Simulation summary

DFT (PBEsol) gives tetragonal GaAlRh₄FeAg in I4̄m2, #119 a K_0 of 209 GPa. PET-OMat-S (machine-learned potential) gives tetragonal GaIn₃Cu₈Ti₂Sc₂ in I4/mmm, #139 a K_0 of 85 GPa.